Simulation summary

At the DFT-r2SCAN level, titanium dioxide (TiO2) (space group P63/mmc, no. 194) shows a mean electron effective mass of 1.03 m_e. Experimentally, TiO2 (anatase, I41/amd) has an electron mass of 1 m_e (approximate). According to r²SCAN+rVV10, Ge2SnCl7F (space group Cm) has a mean electron effective mass of 0.73 m_e. According to DFT-r2SCAN, LuScS2Br2 (space group Pmm2, no. 25) has a mean electron effective mass of 1.70 m_e. At the DFT-r2SCAN level, AlGa2Si3P3 (space group Cm) (remark: doubtful) shows a mean electron effective mass of 0.34 m_e. At the DFT-PBEsol level, LiAgCuPS4 (space group Aem2, no. 39) (remark: doubtful) shows a mean electron effective mass of 1.15 m_e. At the r²SCAN+rVV10 level, CaMgP2Se6 (space group R3, no. 146) shows a mean electron effective mass of 0.70 m_e. At the DFT-r2SCAN level, Cd3HgGe2Te8 (space group C2, no. 5) shows a mean electron effective mass of 0.17 m_e. According to DFT-PBEsol, Rb2Au2SeTe (space group Amm2, no. 38) has a mean electron effective mass of 0.42 m_e. According to DFT-PBEsol, LiSr4B3N6 (space group Im-3m, no. 229) has a mean electron effective mass of 0.37 m_e. At the HSE06+D3(BJ) level, a sheet of SnTeS4 (space group Pmn21, no. 31) (3L) (remark: doubtful) shows a mean electron effective mass of 0.42 m_e. According to optB88-vdW, Ba2MgF6 (space group P-3m1, no. 164) (remark: doubtful) has a mean electron effective mass of 0.87 m_e. At the EV93 level, Sn2BiSbSe6 (space group R3, no. 146) (remark: doubtful: the gap is so narrow that the bands may be inverted) shows a mean electron effective mass of 0.11 m_e. According to MS0, Sc2Ag2Cr3WO16 (space group P-4m2) has a mean electron effective mass of 1.67 m_e. At the HLE17 level, InSb3Se2Te4 (space group Pm, no. 6) shows a mean electron effective mass of 0.36 m_e. At the DFT-PBEsol level, Ca2MgHg3O6 (space group C2/m, no. 12) (remark: doubtful) shows a mean electron effective mass of 0.54 m_e. According to DFT-PBEsol, BeCd2SeTe2 (space group I-4m2, no. 119) has a mean electron effective mass of 0.11 m_e. At the DFT-PBEsol level, Sn3Ge3N8 (space group Imm2) shows a mean electron effective mass of 0.13 m_e. According to DFT-r2SCAN, ZnMoN2 (space group P63/mmc, no. 194) has a mean electron effective mass of 0.53 m_e. According to LDA+U, CdNiF4 (space group Cmmm, no. 65) has a mean electron effective mass of 0.46 m_e. According to TASK, YAgS2 (space group C2/m) has a mean electron effective mass of 0.84 m_e. According to GLLB-SC, Y4N2SSe2 (space group C2/m, no. 12) has a mean electron effective mass of 1.05 m_e. At the MS0 level, Hf3TiSe8 (space group P1, no. 1) (remark: doubtful) shows a mean electron effective mass of 1.39 m_e. According to DFT-r2SCAN, BaPbSrCaTe4 (space group P2/m, no. 10) (remark: doubtful) has a mean electron effective mass of 0.29 m_e. According to r²SCAN+D3(BJ), a sheet of indium monotelluride (InTe) (space group R-3m, no. 166) (3L) has a mean electron effective mass of 0.31 m_e. At the DFT-PBEsol level, RbSc2F7 (space group Cmmm) shows a mean electron effective mass of 2.38 m_e. According to r²SCAN+rVV10, a sheet of silver chromium thiophosphate (AgCrP2S6) (space group P2/c, no. 13) (number of layers: 1) (remark: not the ground state) has a mean electron effective mass of 1.26 m_e. According to r²SCAN+rVV10, TiRuFeGe (space group F-43m, no. 216) (remark: doubtful) has a mean electron effective mass of 1.27 m_e. At the DFT-PBEsol level, GaAl2In2BP6 (space group Cm, no. 8) shows a mean electron effective mass of 0.40 m_e. At the optB88-vdW level, BaCa3Zn2N2Sb2 (space group Pm) (remark: doubtful: the gap is so narrow that the bands may be inverted) shows a mean electron effective mass of 0.82 m_e. According to LAK, Rb3TaS2Se2 (space group Fmm2, no. 42) has a mean electron effective mass of 1.06 m_e. According to DFT-HSE06, Sn3Ge3Cl16 (space group P1, no. 1) has a mean electron effective mass of 1.44 m_e. According to optB86b-vdW, SnB2O3F2 (space group P31m) has a mean electron effective mass of 1.12 m_e.